[PBEsol (partly with r2SCAN force constants) + T-matrix and Boltzmann transport] 4H-SiC (space group P63mc, hexagonal), indium substitutional on silicon (In_Si), 4H polytype, hexagonal (h) Si site, charge -1, no free-carrier scattering, 1e20 defects/cm³ (remark: the same calculation in r2SCAN missed its lab check on dopants that give free carriers; the defect's scattering is probably a little low; from a small supercell, whose images affect the defect strongly): average phonon-defect scattering rate at 2 THz = 1.4 ns⁻¹, average phonon-defect scattering rate at 3 THz = 18 ns⁻¹, average phonon-defect scattering rate at 4 THz = 430 ns⁻¹, average phonon-defect scattering rate at 6 THz = 95 ns⁻¹, average phonon-defect scattering rate at 8 THz = 69 ns⁻¹, average phonon-defect scattering rate at 12 THz = 72 ns⁻¹
[transition-state theory on rev-vdW-DF2//r2SCAN+rVV10 (no better than guessing on published processes)] adsorbate-free W(110) against non-crystalline Si3N4 with 4.3 NH2 and 4.3 NH per square nanometre, initial uptake of tricarbonyl(cycloheptatriene)molybdenum after the inhibitor acetylacetone (enol) (100 Pa; a full layer wherever it stays), precursor at 10 Pa (remark: this method missed its lab check on sticking probabilities; first steps on ideal surfaces, not a film's selectivity; one patch of a glass that a learned potential made; the slab has a lower form; this approach missed its lab check on selectivity; uptake on W(110) is rough): log10[uptake rate on W(110) / uptake rate on Si3N4] at 150 °C = -10.8, log10[uptake rate on W(110) / uptake rate on Si3N4] at 250 °C = -9.3, log10[uptake rate on W(110) / uptake rate on Si3N4] at 350 °C = -8.3
[r2SCAN with HSE06 band edges] 3C-GaP, arsenic substitutional on gallium (As_Ga), in the growth that favours it most, with chemical potentials relative to the elements of 0 eV for As and -1.05 eV for Ga (remark: the defect may not keep this charge in a larger cell; an unsure finite-size correction; not checked against measurements): formation energy in the -4 charge state with the Fermi level at the valence band maximum = 11.62 eV
[LDA on r2SCAN+rVV10 geometries] freestanding (110)-oriented film of rocksalt MgO (Fm-3m, 10 cation layers thick), 2×2 cell, with 3 H2O taken up on each face per 50 Å² cell (remark: not checked against measurements): energy relative to the bulk rock salt (Fm-3m) phase and free H2O at 0 K = 10.2 meV per cation
[ωB97M(2) with measured sublimation enthalpies and rev-vdW-DF2's formation energy of the solid] reaction Cu(P(CH3)3)(acac)(g) + 3 Al(CH3)3(g) → CuAl2(s) + Al(acac)(CH3)2(g) + P(CH3)3(g) + 7/3 CH3CCH(g) + 35/6 H2(g), acac: acetylacetonate (remark: the same calculation in ωB97M-V missed its lab check): reaction enthalpy at 298 K = 3.72 eV
[DFT (r2SCAN)] TiSi2 (space group Fddd, orthorhombic), indium substitutional on silicon (In_Si), with a the shortest axis and c the longest (remark: not checked against measurements): formation energy above that of the most favorable In site, at the Ti-rich extreme where the formation energy of a native defect falls to zero = 0.00 eV, formation energy above that of the most favorable In site, at the Si-rich extreme where the formation energy of a native defect falls to zero = 2.15 eV, relative formation energy of In (most stable site = 0) at chemical potentials midway between the two limits = 0.00 eV
[r2SCAN+rVV10] amorphous TiO2 surface with an OH density of 4.1 nm⁻², HfCl4 adsorbed on a full inhibitor layer of trimethoxy(propyl)silane (bound by Si(nPr)(OMe)3 + H* → SiC5H13O2* + CH4O; 2.0 per nm²), less one molecule per cell,, 1.46 nm² cell (remark: not checked against measurements; one patch of a glass that a learned potential made): adsorption energy of the intact molecule, negative when bound = -1.82 eV
[ωB97M-V//ωB97X-D3(BJ)] gaseous SiF4(NMe3), name: tetrafluoro(trimethylamine)silicon: cation ΔE_relax (neutral geometry → loosely bound fragments) = -2.92 eV
[ωB97M-V/SMD//B3LYP-D4] the aqueous oxidation of the Si-Si bond of SiH(SiH3)2-SiH3 (a cluster model of silicon) by H2SO5, 3 further explicit waters, etchant at 1 mol/L, its parts already together, one-step oxidation (remark: this method missed its lab check; probably too high, as this functional overestimates saddles with a long O-O bond): electronic energy of the transition state relative to the separated reactants (2 Si-O bonds form, Si-Si breaks, O-O breaks and 2 H transfers) = 85.6 kJ/mol
[r2SCAN+rVV10//rev-vdW-DF2] MoOBr2 on Si-terminated h-MoSi2(10-11) (remark: the same calculation in rev-vdW-DF2 missed its lab check on binding energies): free energy of adsorption with harmonic vibrational contributions at 200 °C and 10 Pa = -2.95 eV, free energy of adsorption with harmonic vibrational contributions at 300 °C and 10 Pa = -2.64 eV, free energy of adsorption with harmonic vibrational contributions at 400 °C and 10 Pa = -2.34 eV
[DFT (LDA)] polar orthorhombic (Pca21) HfO2 with La on 3.12% of the cation sites and Nb on 3.12% of the cation sites, stress-free, one quasi-random Hf30LaNbO64 cell, lowest unconstrained path found for polarization reversal in 32 formula units (remark: not checked against measurements): energy barrier for polarization reversal = 57.7 meV per formula unit
[hybrid DFT (HSE06)] hydrogen interstitial near the heterointerface of an amorphous HfO2 film on amorphous Al2O3, 0.3 Å into the amorphous Al2O3 from interface 2, bonded to 1 O at charge +1, bonded to 2 Hf at charge -1 (remark: one site in one model; its depth differs with its charge): net spin magnetic moment in charge state +1 = 0.00 Bohr magnetons, nearest-neighbor distance of the H atom, to O, charge state +1 = 0.965 Å, IAO charge of the H atom, charge state +1 = 0.40 e